Calculated properties

Task: estimate the r2SCAN result for monoclinic AuRuY$_4$ (space group #15).
Answer: mean Bader basin volume (Y) 20.5 Å³, mean Bader basin volume (Ru) 32.2 Å³ and mean Bader basin volume (Au) 42.5 Å³

Q: What does r²SCAN+rVV10 shifted to the HSE06 gap give for orthorhombic AuRb$_2$Sb (space group #63)?
A: The calculated onset above band gap is 0.41 eV, the onset of direct absorption at 10 per μm is 2.32 eV, the direct absorption at 589 nm is 1.2 per μm and the efficiency of an ideal solar cell 0.5 μm thick by direct absorption is 21.1 %.

Q: What does r2SCAN give for orthorhombic ordered Sr$_{0.5}$Ca$_{0.5}$Al$_2$O$_4$ (space group #44)?
A: The distance to the next valence band is 0.03 eV.

Task: estimate the r²SCAN with spin–orbit coupling result for orthorhombic Pd$_3$CeRb$_2$S$_6$ (space group #69).
Answer: valence spin splitting 0.00 meV, valence spin splitting coefficient α 0.00 eV Å, conduction spin splitting 0.00 meV and conduction spin splitting coefficient α 0.00 eV Å

Task: estimate the r²SCAN+rVV10 result for monoclinic Au$_4$Sb$_2$Te$_3$ (space group #12).
Answer: resistivity times mean free path along worst axis 18.3 ×10⁻¹⁶ Ω m²

Task: estimate the r²SCAN+rVV10 result for orthorhombic TaAuCs$_2$S$_4$ (space group #70).
Answer: electron density of states mass 2.2 m_e, effective density of conduction states at 300 K 8.1e+19 per cm³, distance to the next conduction band 0.00 eV, hole mass 2.1 m_e, hole density of states mass 4.9 m_e and effective density of valence states at 300 K 2.7e+20 per cm³

Task: estimate the r²SCAN+rVV10 result for tetragonal Bi$_2$ZnBa (space group #129).
Answer: electrons per atom (filled shells, Bi 6p) 4.1 and band centre from the Fermi level (filled shells, Bi 6p) -2.16 eV

Q: What does r²SCAN+rVV10 give for VTeSe4 (space group C2/m)?
A: The sizes of spin moments (with spin-orbit coupling, V) is 1.54 μB and the net spin moment (with spin-orbit coupling) is 1.16 μB per formula unit.